{"formula": "Na2TlSbSe3", "sg": "P213", "xc": "r2SCAN+rVV10", "density [g/cm³]": 5.17, "cohesive energy [eV/atom]": 2.96}
{"formula": "CaGe2 (calcium digermanide)", "sg": "I41/amd", "xc": "r²SCAN", "density [g/cm³]": 4.47, "states at Fermi level [per eV per atom]": 0.35}
{"formula": "ScPd5H4", "sg": "C2", "xc": "r²SCAN", "density [g/cm³]": 8.93, "energy above competing phases [meV/atom]": 40, "cohesive energy [eV/atom]": 3.75, "states at Fermi level [per eV per atom]": 0.20}
{"formula": "Cs2SnBr6 (cesium hexabromostannate)", "sg": "P-3m1", "xc": "r2SCAN+rVV10", "density [g/cm³]": 4.58, "energy above competing phases [meV/atom]": 32, "cohesive energy [eV/atom]": 2.97}
{"formula": "CsNaH2", "sg": "P4/nmm", "xc": "r2SCAN+rVV10", "density [g/cm³]": 2.99, "energy above competing phases [meV/atom]": 3, "cohesive energy [eV/atom]": 1.94}
{"formula": "LaTaON2", "sg": "Pm", "xc": "r²SCAN", "density [g/cm³]": 8.95, "cohesive energy [eV/atom]": 7.06}
{"formula": "Na2(NO2)(NO3)", "sg": "C2", "xc": "r²SCAN", "density [g/cm³]": 2.28, "energy above competing phases [meV/atom]": 39, "cohesive energy [eV/atom]": 3.83}
{"formula": "La2Ni3Bi4", "sg": "P4mm", "xc": "r2SCAN+rVV10", "density [g/cm³]": 10.12, "energy above competing phases [meV/atom]": 51, "cohesive energy [eV/atom]": 4.24, "states at Fermi level [per eV per atom]": 0.53}